Computed values

Yb2MoN4 (Fddd) by r2SCAN (remark: the magnetic order is undecided) -> magnetic moment per atom 0.00 μB per atom
molybdenum(III) oxide (Mo2O3) (R-3c, No. 167) by r2SCAN -> magnetic moment per atom 0.00 μB per atom
TiCu3P2 (C2/m, No. 12) by r²SCAN+rVV10 -> magnetic moment per atom 0.00 μB per atom
LaNbF7 (P21/c) by HSE06+D3 -> magnetic moment per atom 0.00 μB per atom
CoAlB (Pmmm, No. 47) by r2SCAN (remark: the magnetic order is undecided) -> magnetic moment per atom 0.23 μB per atom
Ga2RuO6 (Pbcn, No. 60) by r2SCAN -> magnetic moment per atom 0.00 μB per atom
La2Yb2Te5 (P21/m, No. 11) by r²SCAN+rVV10 (remark: the magnetic order is undecided) -> magnetic moment per atom 0.01 μB per atom
PtSiO4 (Cmcm) by r2SCAN -> magnetic moment per atom 0.00 μB per atom